First-principles data

| crystal | case | method | remark | result |
|---|---|---|---|---|
| gaseous GeF2I2 | name: difluorodiiodogermane | binary-encounter-Bethe (BEB) theory on Hartree-Fock orbitals with an ωB97M-V threshold | this method missed its lab check | peak total electron-impact ionization cross section 13.3 Å² |
| gaseous GeCl(NMe2)2 | name: chlorobis(dimethylamido)germanium | binary-encounter-Bethe (BEB) theory on G0W0 levels//ωB97X-D3(BJ) | this method missed its lab check | peak total electron-impact ionization cross section 24.4 Å² |
| gaseous MoCl5(SMe) | name: pentachloro(methanethiolato)molybdenum | binary-encounter-Bethe (BEB) theory on G0W0 levels//ωB97X-D3(BJ) | not checked against measurements; spin-contaminated | peak total electron-impact ionization cross section 29.7 Å²; electron energy at the peak of the ionization cross section 68 eV |
| gaseous TiCp(OH) | name: (cyclopentadienyl)(hydroxo)titanium | binary-encounter-Bethe (BEB) theory on G0W0 levels//ωB97X-D3(BJ) | not checked against measurements | peak total electron-impact ionization cross section 18.7 Å²; electron energy at the peak of the ionization cross section 74 eV |
| gaseous SnS | name: tin monosulfide | binary-encounter-Bethe (BEB) theory on G0W0 levels//ωB97X-D3(BJ) | this method missed its lab check | peak total electron-impact ionization cross section 9.21 Å² |
| gaseous MgClBr | name: bromochloromagnesium | binary-encounter-Bethe (BEB) theory on Hartree-Fock orbitals with an ωB97M-V threshold | this method missed its lab check | peak total electron-impact ionization cross section 9.90 Å² |
| gaseous NbF5(OMe2) | name: (dimethyl ether)pentafluoroniobium | binary-encounter-Bethe (BEB) theory on Hartree-Fock orbitals with an ωB97M-V threshold | not checked against measurements | peak total electron-impact ionization cross section 14.1 Å²; electron energy at the peak of the ionization cross section 110 eV |